| crystal | symmetry | theory | bulk modulus [GPa] | experiment |
|---|---|---|---|---|
| caesium silver bismuth bromide | Fm-3m | revTPSS | 22 | bulk modulus 27.3 GPa |